optB88-vdW//rev-vdW-DF2 gives CH3 adsorbed on Ru(0001) precovered with hexafluoroacetylacetonate at 1.3 per nm² (1.59 nm² cell, hfac: hexafluoroacetylacetonate) (remark: the same calculation in rev-vdW-DF2 missed its lab check on clean surfaces; the clean surface's cell may differ in width) a change in E_ads with respect to the pristine surface (positive = less strongly bound) of -0.12 eV.